Calculated properties

[r2SCAN] CaZrZn17 (R3m): ρλ figure of merit along the worst transport axis = 22.6 ×10⁻¹⁶ Ω m²
[r2SCAN] La3Al2 (P4/mbm): ρλ figure of merit along the worst transport axis = 34.1 ×10⁻¹⁶ Ω m²
[r2SCAN] Y6AlS5 (C2/m): ρλ figure of merit along the worst transport axis = 21.1 ×10⁻¹⁶ Ω m²
[r2SCAN] FeRh6Al (C2/m): ρλ figure of merit along the worst transport axis = 21.4 ×10⁻¹⁶ Ω m²